DFT results

formula, system, functional, remark, O K-edge XAS onset shift vs. the same atom in the defect-free structure [eV], shift in the center of gravity of the O K-edge absorption relative to the same atom without the defect [eV]
amorphous InGaZnO4 of low density (5.53 g/cm³), "O atom (of a hydroxyl; neighbours In at 2.10 Å (which has 5 O), In at 2.10 Å (6 O); H at 0.990 Å; 0.99 Å from the defect) at interstitial H (charge +1; as a hydroxyl; nearest metals Ga at 2.5 Å, In at 2.7 Å, In at 2.7 Å, In at 2.8 Å and Zn at 3.1 Å)", LAK with a full core hole on r2SCAN geometries, such values missed their lab check; a learned potential made the glass, 1.26, 1.21